Computed values

We ran DFT (r2SCAN) on trigonal WFeP8 (P-31c) and found that its formation enthalpy is -0.3 eV/atom.
We ran r2SCAN+rVV10 shifted to the HSE06 gap on orthorhombic C2H8NO3P (P212121) and found that its refractive index n_a at 589 nm is 1.58, its n_b(589 nm) is 1.56 and its refractive index n_c at 589 nm is 1.58.
We ran DFT (r2SCAN) on monoclinic Pd2Cu5Au5 (C2/m) and found that its shortest Cu–Cu bond length is 2.55 Å, its minimum palladium–copper bond distance d_min is 2.55 Å and its minimum copper–gold bond distance d_min is 2.63 Å.
When monoclinic Nb2Te3 (P21/m) is calculated with hybrid DFT (HSE06), the calculated band gap with SOC is 0.00 eV.